DFT results

We ran HSE06 hybrid DFT on CeLi2As2 (space group #164) (temperature: 300) and found that its κL along the highest-κL direction (BTE, HSE06, 300 K) is 14.45 W/m·K, its mean phonon thermal conductivity κph at room temperature for isotopically pure material (Boltzmann transport, HSE06) is 12.11 W/m·K, its 4-phonon scattering normalised by total scattering for heat-transporting modes at room temperature (phonon Boltzmann equation, HSE06 hybrid DFT) is 10.3 %, its phonon mean free path at 50% cumulative lattice thermal conductivity at room temperature (BTE, HSE06) is 58.2 nm, its phonon thermal conductivity along a at room temperature from the BTE with HSE06 force constants is 14.45 W/m·K and its lattice contribution to the thermal conductivity along b at room temperature (Boltzmann transport, HSE06 hybrid functional) is 14.45 W/m·K. When Ga4ZnAs4S (space group #160) is calculated with HSE06 hybrid DFT, the κL along the highest-κL direction (BTE, HSE06, 300 K) is 22.11 W/m·K. When ZnMg2Te3 (space group #9) (temperature: 300) is calculated with HSE06 hybrid DFT, the κL along the highest-κL direction (BTE, HSE06, 300 K) is 11.41 W/m·K, the mean phonon thermal conductivity κph at room temperature for isotopically pure material (Boltzmann transport, HSE06) is 10.99 W/m·K, the 4-phonon scattering normalised by total scattering for heat-transporting modes at room temperature (phonon Boltzmann equation, HSE06 hybrid DFT) is 16.0 %, the phonon mean free path at 50% cumulative lattice thermal conductivity at room temperature (BTE, HSE06) is 256.7 nm, the phonon thermal conductivity along a at room temperature from the BTE with HSE06 force constants is 11.02 W/m·K and the lattice contribution to the thermal conductivity along b at room temperature (Boltzmann transport, HSE06 hybrid functional) is 10.19 W/m·K. We ran HSE06 hybrid DFT on MnBaTeO6 (space group #149) (temperature: 300) (remark: without scattering by spins) and found that its κL along the highest-κL direction (BTE, HSE06, 300 K) is 10.27 W/m·K, its mean phonon thermal conductivity κph at room temperature for isotopically pure material (Boltzmann transport, HSE06) is 8.47 W/m·K, its phonon thermal conductivity along a at room temperature from the BTE with HSE06 force constants is 10.27 W/m·K, its lattice contribution to the thermal conductivity along b at room temperature (Boltzmann transport, HSE06 hybrid functional) is 10.27 W/m·K and its c-axis κl at room temperature obtained by solving the BTE at the HSE06 level is 4.56 W/m·K.